Computed values

According to r2SCAN, Cu₃Ni (I4/mmm) (+2% strain along the [100] axis, no transverse cell relaxation) has an average nearest-neighbor distance of 2.500 Å, a d_min(Cu–first shell) of 2.500 Å and a first-shell Cu bond distance (max.) of 2.553 Å.

At the AM05 level, SbTe (Fm3̄m) (relaxed from the rocksalt structure) shows an electronic DOS in a window of about ±0.2 eV centered on the Fermi energy of 0.658 states/eV per atom.